{"compound": "Sc2OsPb", "space_group": "No. 123", "method": "r2SCAN meta-GGA", "volume [Å^3/atom]": 20.8}
{"compound": "NiTi6N4", "space_group": "Cmcm", "system": "(130) surface", "method": "r2SCAN meta-GGA", "r2SCAN-calculated energy of nondissociative adsorption of H2O [eV]": -0.84}
{"compound": "Mg2Cu3Ge", "space_group": "No. 194", "method": "r2SCAN meta-GGA", "incompressibility [GPa]": 104}
{"compound": "Ho2SiI2", "space_group": "No. 166", "method": "r²SCAN+D4", "volume [Å^3/atom]": 32.1}
{"compound": "AlGeSe3(0001)", "space_group": "No. 162", "method": "the study of adsorption in HSE06+D4 (starting from r²SCAN+rVV10's structures)", "CO adsorption energy (HSE06+D4) [eV]": -0.14}
{"compound": "Zn12W11MoO48", "space_group": "No. 5", "method": "r²SCANh", "enthalpy of formation [eV per atom]": -2.12}
{"compound": "Ag3P11", "space_group": "No. 8", "method": "r2SCAN meta-GGA", "G-modulus [GPa]": 36, "Young's modulus of elasticity [GPa]": 90}
{"compound": "Ba4PdTaO8", "space_group": "No. 65", "method": "r2SCAN meta-GGA", "enthalpy of formation [eV per atom]": -2.70}
{"compound": "Pd3Ga", "space_group": "No. 221", "method": "r2SCAN meta-GGA", "net spin moment [μB/atom]": 0.00}
{"compound": "SmCuAl", "space_group": "No. 189", "method": "r2SCAN meta-GGA", "density [g/cm3]": 6.74, "energy relative to the most stable decomposition products [meV/atom]": -31, "DOS(EF) [per eV per atom]": 0.63}
{"compound": "CaRh3Si2", "space_group": "No. 74", "method": "r2SCAN meta-GGA", "enthalpy of formation [eV per atom]": -0.99}
{"compound": "MgZn2Te2Se", "space_group": "No. 36", "method": "r²SCAN+rVV10", "net spin moment [μB/atom]": 0.00}
{"compound": "In5As3Se3", "space_group": "No. 25", "method": "HSE06 hybrid DFT", "calculated smallest valence-to-conduction band separation at the same k-point [eV]": 0.86, "calculated band gap with SOC [eV]": 0.83, "density [g/cm3]": 5.24, "energy relative to the most stable decomposition products [meV/atom]": 10}
{"compound": "AcAlO3", "space_group": "Pm-3m", "method": "r²SCAN with spin-orbit coupling", "r2SCAN k-linear spin-splitting coefficient at the CBM [eV Å]": 0.00, "r2SCAN Rashba fraction of the CBM spin texture [%]": 0.00, "valence-band-edge valley splitting calculated with r²SCAN [meV]": 0.000}
{"compound": "Zn3TeSe2", "space_group": "No. 9", "system": "arsenic replacing selenium (As_Se)", "method": "the study of a defect (r²SCAN+rVV10, against HSE06's band edges, with one trapped carrier's self-interaction removed)", "ΔEf of the defect at midgap under optimal growth conditions for its formation [eV]": 0.11}
{"compound": "Pd3Se(001)", "space_group": "No. 63", "method": "r2SCAN meta-GGA", "work function φ [eV]": 4.72}
{"compound": "Ca7Ni12MnO32", "space_group": "No. 8", "method": "r²SCAN+U", "volume [Å^3/atom]": 10.9}
{"compound": "Ca2Hf7O16", "space_group": "No. 148", "system": "interstitial iron (Fe_i)", "method": "r2SCAN meta-GGA", "Eb of one added Fe atom [eV]": -4.46, "ΔV on adding one Fe atom [Å^3]": 7.9, "total magnetic moment of the cell with one extra Fe atom relative to the pristine cell [μB]": 2}
{"compound": "K2HgSnTe4", "space_group": "No. 121", "method": "HSE06 hybrid DFT", "enthalpy of formation [eV per atom]": -0.67}
{"compound": "V2TcOs(221)", "space_group": "No. 225", "method": "r2SCAN meta-GGA", "surface energy γ [J/m²]": 3.30}
{"compound": "La2Sn2O7", "space_group": "P21/c", "method": "r²SCAN+rVV10", "density [g/cm3]": 6.44, "energy relative to the most stable decomposition products [meV/atom]": 205, "E_coh [eV per atom]": 5.89}
{"compound": "CaTi2O5", "space_group": "No. 59", "method": "HSE06 hybrid DFT", "electron Fermi-surface complexity factor calculated with the HSE06 hybrid functional": 1.9, "minimum eigenvalue of the electron effective mass tensor at the HSE06 level [m_0]": 0.78, "largest principal electron effective mass (HSE06) [m_0]": 13.55, "smallest HSE06 direct gap between the first and second conduction bands near the band edge [eV]": 0.41, "assured electron complexity factor (HSE06)": 1.7, "assured DOS mass md* for electrons from HSE06 [m_0]": 1.70}
{"compound": "Mn2FeAl3(103)", "space_group": "No. 123", "method": "RPBE", "adsorption energy of atomic carbon at the GGA-RPBE level [eV]": 2.14}
{"compound": "Y15WO18(O2)7", "space_group": "Cm", "system": "(20-1) surface", "method": "r2SCAN meta-GGA", "surface energy γ [J/m²]": 0.69}